AgAl5 (100) surface in C2/m, monoclinic, slab thickness = 7.0 Å / optB86b-vdW / density of states within about 0.2 eV of the Fermi energy 0.490 states/eV per atom
orthorhombic Ti3Sn / rVV10 / density of states within about 0.2 eV of the Fermi energy 0.936 states/eV per atom
SnSi2CGe2 in Cm / rSCAN (remark: doubtful: it includes the strain energy of another functional's geometry) / E_f 0.36 eV atom⁻¹
CdZnTe2 in Pmn21, (100) surface, 9.0 Å film / PBE0@PBE / computed Eg 3.23 eV
ScZrCo4 in F-43m, cubic, neutral Sc_Co defect, periodic cell with 24 atoms / PBEsol / mean radial shift ⟨Δr⟩ of the defect's first neighbours (negative if inward) 0.066 Å / maximum atomic displacement in the host lattice 0.109 Å
Bi2SeSCl2 in Pmc21 / PBE+D3(BJ) / directionally averaged hole effective mass (harmonic mean) 0.839 mₑ
Co4Al3Ga in Im-3m / PET-OMat-S (machine-learned potential) / cell volume per atom 11.7 Å³ per atom
Sc3TiN4 in Pm-3m, cubic / LDA (remark: doubtful) / density of states within about 0.4 eV of the Fermi energy 0.158 states/eV per atom / ΔH_mix relative to ScN (Fm-3m) and TiN (Fm-3m) 9.613 meV per atom